First-principles data

According to PBE, CaCo$_4$O$_8$ [R$\bar{3}$m] (uniaxial strain ε = +2% along [0001]) (remark: doubtful: the average over energy may be far from the value at the Fermi level itself, and can even change the other way) has a spin polarization near E$_F$ of -64.10 %.
According to BLYP, ordered CdSnS$_{1.5}$Te$_{0.5}$ [Pmmm] has a theoretical band gap of 0.00 eV.